Calculated properties

Mg3 Se3 Te1 Zn1 (space group Cm) | LAK (remark: doubtful: it includes the strain energy of another functional's geometry) | formation energy per atom -1.2 eV per atom
CsVS2 (space group C2/c), -3% uniaxial strain along [010] | DFT-r2SCAN (remark: doubtful; without LO-TO splitting) | top zone-centre optical mode 463 cm^-1
H6 Li1 Na3 Rb2 (space group C2) | DFT-r2SCAN | density 2.042 g/cm3 | mean NN distance 2.286 Å | cell length a 6.029 Å | lattice parameter b 11.51 Å | c-axis lattice parameter 6.031 Å | cell angle beta (conventional cell) 100.5 °
Ba2 O6 Ru1 Sr1 (space group I4/m), biaxial ε∥ = -1.5%, (001) plane | DFT-HSE06 (remark: not the ground state) | V/N 15 Å^3/atom